DFT results

1. In at an Ru site in a-Ru80P20, mean of the per-site values: r²SCAN (remark: not checked against measurements; a learned potential made the glass; some hops end in hardly any well; only 2 sites gave a value; sites were chosen for an easy hop of the host's atom) migration barrier into a neighboring Ru vacancy 0.57 eV